Computed values

We ran r2SCAN on ordered HgS₀.₇₅Se₀.₂₅ (P3m1) (on the lattice of Cd4S3Se) and found that its mean NN distance is 2.562 Å and its mean distance between the mercury site and the 4 closest atoms is 2.577 Å.